Simulation summary

With r2SCAN+rVV10, we obtain for Al4Sb3As (P-43m) a magnetization M of 0.0 μ_B/atom.
Calculations on BaPd2S4 (P21/m) with DFT-r2SCAN yield an average volume per atom of 22 Å³/atom.
Calculations on La2Mg2Sb3 (R-3m) with r2SCAN+rVV10 yield an average volume per atom of 30 Å³/atom.
With GW (G0W0@r2SCAN), we obtain for CaTi2O5 (Pmmn) a calculated bandgap energy of 5.5 eV.
Calculations on La2O3 (R-3) with DFT-r2SCAN yield a density of 5.86 g/cm^3 and a cohesive energy of 6.93 eV atom⁻¹. Experimentally, La2O3 (P-3m1) has a density of 6.51 g/cm³ (approximate) and a cohesive energy of 7.052 eV per atom (heats of formation).
With r2SCAN+rVV10, we obtain for MgAs2O6 (P-31m) a bulk modulus K of 157 GPa.
With DFT-r2SCAN, we obtain for ZrV47N24 (Cm) a bulk modulus K of 283 GPa.
With r2SCAN+rVV10, we obtain for a (118)-oriented MgHg4O5 surface (I-4m2) (remark: perhaps lowered by a distortion) a surface energy σ of 0.6 J/m^2.
Calculations on K3Mg2F7 (I4/mmm) with r2SCAN+rVV10 yield an E_form of -3.5 eV atom⁻¹.
With DFT-r2SCAN, we obtain for a dilute W impurity in Ti3Si (P6_3/mmc) a tungsten heat of solution of 0.65 eV, a W dissolution enthalpy under solute-saturated conditions of 0.76 eV and a W-induced volume change per dopant atom of -0.7 Å^3.
Calculations on Cs8Mg4CrO4(SeO4)7·24H2O (P1) with DFT-r2SCAN yield a magnetization M of 0.0 μ_B/atom.
Calculations on Zr2O (P312) with DFT-PBEsol yield a density of 7.05 g/cm^3, an energy relative to the most stable decomposition products of 32 meV/atom and a density of states at the Fermi energy of 0.41 per eV per atom.
Calculations on Ir2GaB2 (I4/mmm) with DFT-r2SCAN yield an E_form of -0.3 eV atom⁻¹.
With DFT-r2SCAN, we obtain for ZrMnFe (Amm2) a surface energy of the most stable facet and termination of 1.63 J/m^2 and a work function of the most stable termination of the lowest-energy surface of 3.96 eV.
With r2SCAN, against HSE06's band edges, we obtain for a fluorine interstitial defect in wurtzite BeO (P6_3mc) an E_C − E_D of 6.34 eV, an acceptor CTL w.r.t. VBM of 3.24 eV and a min(E_T − E_V, E_C − E_T) for the deepest defect level of 3.24 eV.
Calculations on a (110)-oriented In2SiS surface (I-42d) with the study of adsorption in HSE06 (starting from r2SCAN's structures) yield an adsorption energy E_ads of CO calculated with the HSE06 hybrid functional of -0.49 eV.
Calculations on a (0001)-oriented Sc2N surface (P-3m1) with r2SCAN+rVV10 yield an electron work function of 4.4 eV.
With DFT-r2SCAN, we obtain for Na4TeO5 (P-1) a self-trapped hole level depth of 2.56 eV and a hole self-trapping energy of 1.07 eV.
Calculations on Ba5Zn6 (Cmmm) with DFT-r2SCAN yield a magnetization M of 0.0 μ_B/atom.
With DFT-r2SCAN, we obtain for a (001)-oriented Hf2Se3 surface (Cc) a r2SCAN E_ads(H2, molecular) of -0.33 eV.
Calculations on interstitial Al in Zn3N2 (Ia-3) with DFT-r2SCAN (remark: with one Zn atom pushed out of its site, may include the filling of a band, with the framework broken) yield an interstitial aluminum binding energy of -1.86 eV.
Calculations on interstitial Li in HfAl4C4 (P-3m1) with DFT-r2SCAN yield an interstitial lithium binding energy of 0.25 eV, an insertion voltage for a single Li atom of 0.25 V, a ΔV_rel(Li_i) of 4.0 Å^3 and a total magnetic moment of the cell with one extra Li atom relative to the pristine cell of 0.00 μ_B.
Calculations on Mg2TiSn(SO4)6 (R3) with r2SCANh yield a calculated smallest direct band-gap energy E_g,dir of 3.98 eV, a calculated band gap including spin-orbit coupling of 3.92 eV, a density of 2.91 g/cm^3 and an energy relative to the most stable decomposition products of 3 meV/atom.
Calculations on a neutral nitrogen-site vacancy in Y3Zr4N8 (C2/m) (under nitrogen-rich conditions) with DFT-r2SCAN yield a defect formation enthalpy ΔH_f of 2.9 eV.